orthorhombic AsFeTa (Pnma) / r2SCAN meta-GGA / volumetric mass density 12.39 g/cm^3 / E_hull (compound itself excluded from the hull) 160 meV/atom / N(E_F) 0.54 per eV per atom
orthorhombic Ge4Hf3Sc2 (Pnma) / r2SCAN meta-GGA / volumetric mass density 8.78 g/cm^3 / E_hull (compound itself excluded from the hull) 8 meV/atom / cohesive energy E_c 5.56 eV atom⁻¹ / N(E_F) 0.58 per eV per atom